First-principles data

At the DFT-PBEsol level, La4Pt2SiGe5 [Fmm2] shows a longitudinal sound velocity vl (polycrystalline) of 4.401 km/s, an isotropic aggregate VS of 2.496 km/s and a Debye characteristic temperature from elastic data of 293.6 K.
At the DFT-PBEsol level, Hf2VCN2 [Cm] shows a longitudinal sound velocity vl (polycrystalline) of 6.023 km/s, an isotropic aggregate VS of 3.273 km/s and a Debye characteristic temperature from elastic data of 488.8 K.
According to DFT-PBEsol, Y4N2Br5Cl [Cm] has a longitudinal sound velocity vl (polycrystalline) of 2.846 km/s, an isotropic aggregate VS of 1.697 km/s and a Debye characteristic temperature from elastic data of 191.3 K.
According to MACE-MPA-0 (machine-learned potential), ZrFeRhGa [F-43m] has a longitudinal sound velocity vl (polycrystalline) of 5.307 km/s, an isotropic aggregate VS of 2.710 km/s and a Debye characteristic temperature from elastic data of 366.0 K.
At the DFT-PBEsol level, Hf2TaNb3C4 [C2] shows a longitudinal sound velocity vl (polycrystalline) of 6.175 km/s, an isotropic aggregate VS of 3.611 km/s and a Debye characteristic temperature from elastic data of 499.9 K.
According to DFT-PBEsol, Al5As2Sb3 [Imm2] has a longitudinal sound velocity vl (polycrystalline) of 5.024 km/s, an isotropic aggregate VS of 2.822 km/s and a Debye characteristic temperature from elastic data of 313.6 K.
According to DFT-PBEsol, TiWGe2Si2 [F222] has a longitudinal sound velocity vl (polycrystalline) of 6.144 km/s, an isotropic aggregate VS of 3.617 km/s and a Debye characteristic temperature from elastic data of 490.9 K.
According to DFT-PBEsol, HfTiMnRu [P4mm] has a longitudinal sound velocity vl (polycrystalline) of 5.386 km/s, an isotropic aggregate VS of 2.838 km/s and a Debye characteristic temperature from elastic data of 385.9 K.